V_O–H complex near the SiO2/polar GaN interface, amorphous SiO2 on GaN(0001) (Ga face), interface no. 1, 5.8 Å from the interface into the SiO2; HISS (remark: one site in one model; shallow levels aren't counted; the passivant doesn't stay bonded at the defect; the defect moves or rebonds away from this site); charge state with minimum formation energy at the GaN VBM 3 e; q(E_F = E_CBM), GaN -1 e